Computed values

[rev-vdW-DF2] Ni(Me-amd)2 adsorbed on Al/Ni-terminated NiAl(110) precovered with 4.9 CN per nm², 1.64 nm² cell, Me-amd: N,N'-dimethylacetamidinate (remark: this method missed its lab check on clean surfaces; it binds differently on the clean surface): adsorption energy penalty vs. the clean surface (positive = weaker binding) = 0.19 eV
[r2SCAN+rVV10//rev-vdW-DF2] Mo((CH3)3CN)2(N(CH3)2)2 adsorbed on Mo(110) precovered with 3.4 N(CH3)2 per nm², 1.75 nm² of surface per periodic cell (remark: the same calculation in rev-vdW-DF2 missed its lab check on clean surfaces; it binds differently on the clean surface): adsorption energy penalty vs. the clean surface (positive = weaker binding) = 4.59 eV
[RPBE//rev-vdW-DF2] RhCl(PF3)2 on Cl-precovered Rh(111) (6.4 Cl/nm²), 1.57 nm² of surface per periodic cell (remark: the same calculation in rev-vdW-DF2 missed its lab check on clean surfaces; it may split as it lands): adsorption energy penalty vs. the clean surface (positive = weaker binding) = 1.63 eV
[r2SCAN+rVV10//rev-vdW-DF2] CH3O/Ru(0001) with 1.3 preadsorbed C6H5C2H5 per nm², 1.59 nm² cell, PhEt: ethylbenzene (remark: the same calculation in rev-vdW-DF2 missed its lab check on clean surfaces; the clean surface's cell may differ in width): adsorption energy penalty vs. the clean surface (positive = weaker binding) = 0.19 eV
[rev-vdW-DF2] NH2 adsorbed on Ir(111) precovered with 1.9 (MeCp) per nm², 1.61 nm² cell (remark: this method missed its lab check on clean surfaces; the clean surface's cell may differ in width): adsorption energy penalty vs. the clean surface (positive = weaker binding) = 0.31 eV